Calculations on yttrium in place of an ruthenium atom in amorphous Ru₅₀Ta₅₀ (averaged over the different sites) with PBEsol on r²SCAN geometries (remark: not checked against measurements; a learned potential made the glass; only 1 site gave a value; sites were chosen for an easy hop of the host's atom) yield an attractive interaction energy with a neighbouring Ru vacancy (negative if repulsive) of 0.71 eV.

With PBEsol on HSE06 geometries, we obtain for the Si–Y complex (Si_Hf–Y_Hf) in monoclinic hafnia (charge 0, spin 1/2, about C1 symmetry, nucleus: Y with 7 O at 2.14 to 2.77 Å, part of the defect, 4.58 Å from the atom with the most spin) (remark: a lower, rearranged state exists; the isotropic part lacks core polarization) a ⁸⁹Y Fermi contact coupling a_iso of -3.41 MHz and an anisotropic ⁸⁹Y hyperfine parameter b (A∥ = a + 2b) of -0.88 MHz.

Calculations on t-Hf₀.₅Zr₀.₅O₂ (space group P42/nmc) with 6.25% La on cation sites, 1.56% compensating V_O and 3.12% uncompensated V_O, each per O site (σ = 0, single SQS configuration, Hf₁₅Zr₁₅La₂O₆₁) with HSE06 on r²SCAN+rVV10 geometries (remark: the same calculation in r2SCAN+rVV10 missed its lab check; the tetragonal cell is distorted, and is tetragonal only on average) yield an E − E_Pca2_1 of 10.6 meV per formula unit.

With r2SCAN, we obtain for Ca dissolved in palladium silicide (P-62m) (chemical-potential range limited by precipitation of the pure elements or by vacancies forming spontaneously, without other compounds as competing phases) (remark: this method missed its lab check; this route is in doubt) an equilibrium activation energy for diffusion by the Pd vacancy mechanism, relative to its most stable site (Pd-rich limit) of 3.69 eV and a Q (V_Pd mechanism, equilibrium, Si-rich, from the most stable site) of 1.31 eV.

Calculations on NiCl₂ + SiH₂Cl₂ → Ni(SiHCl₂)Cl + HCl (silylation, gas phase) with r²SCAN-D4//ωB97X-D3(BJ) (remark: not checked against measurements; the saddle lies below the separated products) yield an activation enthalpy at 298 K relative to the separated reactants on the triplet surface of 75.6 kJ mol⁻¹.

With rev-vdW-DF2//r²SCAN+rVV10, we obtain for the ligand transfer F* + HI → I* + HF, which hands I to a top In atom (originally bonded to 3 O and 3 F) on F-terminated bixbyite In₂O₃(111) (3.4 F nm⁻²) (1.78 nm² surface cell) (remark: r2SCAN+rVV10 missed its lab check on barriers; the reagent may bind far more strongly at the surface's O) an E_a from the adsorbed state of 0.56 eV and an effective activation energy E_a,eff (largest uphill climb from any state to a later one, desorption included) of 0.93 eV.

With PBEsol on HSE06 geometries, we obtain for the In–Mn complex (In_Ga–Mn_Ga) in gallium nitride (charge +2, spin 1, about C1 symmetry, nucleus: Ga with 4 N at 1.92 to 2.04 Å, 3.24 Å from the atom with the most spin, mean of 2 alike) a C_Q(⁶⁹Ga) of 31.3 MHz and a local spin population from Voronoi analysis of 0.010 electrons.

Calculations on the removal of one surface atom as CF2(g) on initially bare diamond(100), with symmetric dimers (2×1), after adsorbing 15.8 HF per nm² (1.01 nm² cell) with RPBE//r²SCAN+rVV10 (remark: not checked against measurements; an upper bound; r2SCAN+rVV10's magnetism here may be an artefact) yield a removal energy of the most easily removed site found, with surface species providing any ligands of 5.00 eV.